Calculated properties

We ran r2SCAN+rVV10 on NdAuSb2 (P4/nmm) and found that its reflectance (450 nm) is 56 %, its reflectance (550 nm) is 55 %, its reflectance (633 nm) is 53 % and its reflectance (650 nm) is 52 %. We ran r2SCAN on La2Cu3AgSn4 (P-4m2) and found that its reflectance (450 nm) is 50 %, its reflectance (550 nm) is 53 %, its reflectance (633 nm) is 54 % and its reflectance (650 nm) is 55 %. We ran r2SCAN on Pd15InBi4 (P4/mmm) and found that its reflectance (450 nm) is 64 %, its reflectance (550 nm) is 66 %, its reflectance (633 nm) is 67 % and its reflectance (650 nm) is 67 %. We ran r2SCAN on Hf4ZnC2Bi (P-6m2) and found that its reflectance (450 nm) is 40 %, its reflectance (550 nm) is 54 %, its reflectance (633 nm) is 59 % and its reflectance (650 nm) is 61 %. We ran r2SCAN on Ba2Rh12Si7 (P-6) and found that its reflectance (450 nm) is 51 %, its reflectance (550 nm) is 54 %, its reflectance (633 nm) is 56 % and its reflectance (650 nm) is 56 %. We ran r2SCAN on SrCuP (P63/mmc) and found that its reflectance (450 nm) is 43 %, its reflectance (550 nm) is 46 %, its reflectance (633 nm) is 42 % and its reflectance (650 nm) is 41 %. We ran r2SCAN on ThHg2 (P6_3/mmc) and found that its reflectance (450 nm) is 48 %, its reflectance (550 nm) is 62 %, its reflectance (633 nm) is 64 % and its reflectance (650 nm) is 64 %. When Pd2Bi2Te (Cmc2_1) is calculated with r2SCAN, the reflectance (450 nm) is 60 %, the reflectance (550 nm) is 63 %, the reflectance (633 nm) is 65 % and the reflectance (650 nm) is 65 %.